* Ca2Zn3Al5 in P-4m2: r2SCAN meta-GGA average Bader volume of Ca 14.5 Å^3, average Bader volume of Zn 22.7 Å^3, average Bader volume of Al 19.8 Å^3
* CrUS4 in P2/m, No. 10: r²SCAN+rVV10 mean Bader effective charge Q_B of Cr 1.39 e, mean Bader effective charge Q_B of U 2.14 e, mean Bader effective charge Q_B of S -0.88 e